Computed values

GGA-PBE predicts that Mn2Rh3C4 (space group No. 194) has a cell volume per atom of 10 Å^3/atom. GGA-PBEsol gives InGaP2 (space group No. 160) (at the lattice parameters of InGaAs2) a Voigt–Reuss–Hill shear modulus of 35.40 GPa, a Young's modulus E in the Hill approximation of 82.49 GPa, a second-order elastic constant C11 of 90.24 GPa, a second-order elastic constant C12 of 17.70 GPa, a second-order elastic constant C13 of 12.66 GPa and a second-order elastic constant C33 of 103.1 GPa. LDA predicts that Sc2Ge2Te5 (space group No. 164) (P = 2 GPa) (remark: doubtful: the gap is so narrow that the bands may be inverted) has an electron band mass of 0.41 m_0. EAM (force field) gives W3Ta (space group No. 10) a bulk elastic modulus of 278 GPa.